Calculated properties

| crystal | functional | minimum adsorbate–surface C–Ru distance [Å] | maximum C–C bond distance in the adsorbate [Å] | longest C-H bond length in the adsorbate [Å] |
|---|---|---|---|---|
| CCHCHCCHC on Ru(10-11) | rev-vdW-DF2 | 2.06 | 1.46 | 1.10 |